Simulation summary

KHClF (space group Ima2) by DFT-r2SCAN => net magnetic moment 0.00 μB/atom
CsLuS₂ (space group R-3m) by r2SCANh => formation energy -2.12 eV/atom
Cs₃AgS (space group Pm-3m) by DFT-PBE => net magnetic moment 0.00 μB/atom
Li₂Fe₃VO₈ (space group Amm2) by DFT-HSE06 => formation energy -2.00 eV/atom